Simulation summary

crystal; space group; functional; result
Ba2PdAs2; C2/m; r²SCAN+rVV10; "interband ε2 (0.5 eV) 17; interband ε2 (0.75 eV) 9.7; interband ε2 (1 eV) 13; interband ε2 (1.25 eV) 6.4; interband ε2 (1.5 eV) 6.5; interband ε2 (2 eV) 9.4"
CrNi15Sn4; P4/mmm; r2SCAN; site moments (Cr) 2.33 μB